formula  space group  case  theory  remark  formation energy [eV]
Au2Cu2Sn  P4/mbm  neutral Au vacancy, 30-atom cell, from the pure elements  AM05  doubtful: it includes the strain energy of another functional's geometry  1.57
MgTiIrRh  F-43m  neutral Ir-on-Mg antisite, 32-atom cell, from the pure elements  r²SCAN+SOC  doubtful: it includes the strain energy of another functional's geometry  2.42
C₃NbTa₂Ti  R3m, rhombohedral  neutral C vacancy (next to 3 Nb and 3 Ta), 28-atom cell, from the pure elements  BLYP  doubtful: it includes the strain energy of another functional's geometry  1.76
Al₁₂GaZn₃  P4/mmm, tetragonal  neutral Zn vacancy (site 1 of 2), 32-atom cell, from the pure elements  DFT-r2SCAN  -  0.65
Ga4Al4P7As  R3m  neutral Ga vacancy (site 1 of 4), 48-atom cell, from the pure elements  DFT (LDA)  doubtful: it includes the strain energy of another functional's geometry  4.50
Fe₄Mn₈Y  I4/mmm, tetragonal  neutral Mn vacancy (10-fold site), 26-atom cell, from the pure elements  DFT-HSE06  doubtful: it includes the strain energy of another functional's geometry  0.52
Sb₂Sc₂YZr  I4mm, tetragonal  neutral Y vacancy, 30-atom cell, from the pure elements  DFT-r2SCAN  -  2.96
Hf₂S₃  R3̄, rhombohedral  neutral S vacancy, 30-atom cell, S-rich  DFT-r2SCAN  -  4.55